Calculated properties

compound, symmetry, method, remark, enthalpy of formation [eV per atom]
orthorhombic SnGeS2, Pmc2_1, PET-OMat-S (machine-learned potential), doubtful: it includes the strain energy of another functional's geometry, -0.35